Computed values

1. InGaZnO₄ (amorphous, surface OH: 6.9 nm⁻²), band of the O-H stretch of weakly hydrogen-bonded OH bonded to Ga (one mode per cell) at the reacting site after the step O-HfCl3* + H2O → O-HfCl2(OH)* + HCl (earlier: HfCl4 binds at O-H and loses Cl as HCl), cell covering 1.2 square nanometres: r2SCAN+rVV10 (remark: not checked against measurements; one small patch, and a learned potential made the glass; other bonds also changed, which the equation doesn't show; the product may have lower forms) infrared intensity (per cell, field normal to the surface) 22 km/mol
2. film of Hf₀.₅Zr₀.₅O₂ on SiO₂-covered Si(001), O atom (bonded to 2 Si at 1.61 to 1.70 Å with an angle of 160°; 1.7 Å from the defect's centre; at the Si/SiO2 interface at the channel's lower face) at a Si dangling bond (backed by two Si and one O) (charge -1; 0.1 Å into the Si from the Si/SiO2 interface at the channel's lower face) in a stack: r2SCAN ΔSCF on HSE06 geometries (remark: atoms' shifts narrowly missed their lab check; one small model of the interface) core-level O 1s binding-energy shift (relative to the same atom without the defect) -1.03 eV